First-principles data

Zn2HgTl3F9 in P-3m1, #164 by r2SCAN => electron occupation of the 6s subshell per thallium atom 1.9, thallium 6s band centre (filled states only, valence band top at zero) -1.88 eV, electron occupation of the 6p subshell per thallium atom 0.5, thallium 6p band centre (filled states only, valence band top at zero) -3.05 eV, electron occupation of the 5d subshell per mercury atom 9.9, mercury 5d band centre (filled states only, valence band top at zero) -4.22 eV
RuCsTeO6 in Imma, #74 by r2SCAN => electron occupation of the 5p subshell per cesium atom 6.0, cesium 5p band centre (filled states only, valence band top at zero) -6.45 eV, electron occupation of the 4d subshell per ruthenium atom 5.5, ruthenium 4d band centre (filled states only, valence band top at zero) -4.28 eV, electron occupation of the 5s subshell per tellurium atom 0.7, tellurium 5s band centre (filled states only, valence band top at zero) -10.54 eV
BiTl3Se4 in R-3m, #166 by r2SCAN+rVV10 => electron occupation of the 6s subshell per thallium atom 1.7, occupied Tl 6s band centre relative to E_F -5.45 eV, electron occupation of the 6p subshell per thallium atom 1.2, electron occupation of the 6s subshell per bismuth atom 2.0, occupied Bi 6s band centre relative to E_F -10.76 eV, electron occupation of the 6p subshell per bismuth atom 2.3
ScHf2Rh4Zn in R-3m by r2SCAN => electron occupation of the 3d subshell per scandium atom 1.8, occupied Sc 3d band centre relative to E_F -3.22 eV, electron occupation of the 5d subshell per hafnium atom 2.9, occupied Hf 5d band centre relative to E_F -3.39 eV, electron occupation of the 4d subshell per rhodium atom 8.4, occupied Rh 4d band centre relative to E_F -3.33 eV
Ca2Ga3Ge in Pmm2 by r2SCAN => electron occupation of the 4s subshell per gallium atom 1.1, occupied Ga 4s band centre relative to E_F -7.21 eV, electron occupation of the 4p subshell per gallium atom 2.7, occupied Ga 4p band centre relative to E_F -2.85 eV, electron occupation of the 4s subshell per germanium atom 1.3, occupied Ge 4s band centre relative to E_F -9.23 eV
Ca2YTe3 in Immm by r2SCAN+rVV10 => electron occupation of the 4d subshell per yttrium atom 2.2, electron occupation of the 5s subshell per tellurium atom 1.8, occupied Te 5s band centre relative to E_F -12.55 eV, electron occupation of the 5p subshell per tellurium atom 5.1, occupied Te 5p band centre relative to E_F -4.15 eV
PdAgSe4 in P2/m, #10 by r2SCAN => electron occupation of the 4d subshell per silver atom 9.6, occupied Ag 4d band centre relative to E_F -4.85 eV, electron occupation of the 4d subshell per palladium atom 8.8, occupied Pd 4d band centre relative to E_F -3.93 eV, electron occupation of the 4p subshell per selenium atom 4.3, occupied Se 4p band centre relative to E_F -3.52 eV
GaTi8Ge2 in C2/m, #12 by r2SCAN => electron occupation of the 4s subshell per germanium atom 1.4, occupied Ge 4s band centre relative to E_F -9.29 eV, electron occupation of the 4p subshell per germanium atom 3.3, occupied Ge 4p band centre relative to E_F -3.20 eV
Sn5Ca in Cmmm, #65 by r2SCAN => electron occupation of the 5s subshell per tin atom 1.6, occupied Sn 5s band centre relative to E_F -6.86 eV, electron occupation of the 5p subshell per tin atom 2.6, occupied Sn 5p band centre relative to E_F -2.79 eV
TaCa2Li3O6 in C2/m, #12 by r2SCAN => electron occupation of the 5d subshell per tantalum atom 2.4, tantalum 5d band centre (filled states only, valence band top at zero) -3.11 eV, electron occupation of the 2p subshell per oxygen atom 5.2, oxygen 2p band centre (filled states only, valence band top at zero) -1.57 eV
SrAl5 in P6/mmm by r2SCAN => electron occupation of the 3p subshell per aluminum atom 2.3, occupied Al 3p band centre relative to E_F -3.52 eV
Sn4GaIn10 in I4/m, #87 by r2SCAN => electron occupation of the 5s subshell per indium atom 1.3, occupied In 5s band centre relative to E_F -4.57 eV, electron occupation of the 5p subshell per indium atom 1.6, occupied In 5p band centre relative to E_F -3.59 eV, electron occupation of the 4s subshell per gallium atom 1.2, occupied Ga 4s band centre relative to E_F -6.16 eV
Al6Mn2Zr3 in Pmmn, #59 by r2SCAN => electron occupation of the 4d subshell per zirconium atom 3.2, occupied Zr 4d band centre relative to E_F -1.82 eV, electron occupation of the 3d subshell per manganese atom 5.7, occupied Mn 3d band centre relative to E_F -2.70 eV, electron occupation of the 3p subshell per aluminum atom 2.3, occupied Al 3p band centre relative to E_F -3.04 eV
Al6AuLa2Si4 in R-3m, #166 by r2SCAN => electron occupation of the 5d subshell per lanthanum atom 2.2, occupied La 5d band centre relative to E_F -2.76 eV, electron occupation of the 4f subshell per lanthanum atom 0.2, occupied La 4f band centre relative to E_F -2.00 eV, electron occupation of the 5d subshell per gold atom 9.5, occupied Au 5d band centre relative to E_F -6.76 eV
Ti2CrGa in P4/mmm by r2SCAN => electron occupation of the 3d subshell per titanium atom 2.9, occupied Ti 3d band centre relative to E_F -1.56 eV, electron occupation of the 3d subshell per chromium atom 5.2, occupied Cr 3d band centre relative to E_F -1.38 eV, electron occupation of the 4s subshell per gallium atom 1.2, occupied Ga 4s band centre relative to E_F -6.82 eV
Y10Sb3Se7 in C2/m, #12 by r2SCAN+rVV10 => electron occupation of the 4d subshell per yttrium atom 2.1, electron occupation of the 5s subshell per antimony atom 1.5, occupied Sb 5s band centre relative to E_F -10.28 eV, electron occupation of the 5p subshell per antimony atom 3.9, occupied Sb 5p band centre relative to E_F -3.24 eV, electron occupation of the 4p subshell per selenium atom 4.6